Task: estimate the HSE06 on r²SCAN geometries result for an O atom (bonded to 1 In, 2 Ga and 1 Zn; to 1 In and 2 Ga without the defect; 2.95 Å from the defect) at an O vacancy holding one H (charge -1; as H on metal; the missing O was bonded to 2 In and 1 Zn; nearest metals In at 1.6 Å, In at 1.8 Å, Zn at 2.2 Å, Zn at 2.6 Å and In at 3.4 Å) in low-density amorphous InGaZnO4 (5.24 g/cm³) (remark: such values missed their lab check; a learned potential made the glass; metals trap two of the electrons, and in HSE06 such forms are almost never as stable as charge +1).
Answer: ¹⁷O NMR quadrupolar coupling parameter C_Q -3.49 MHz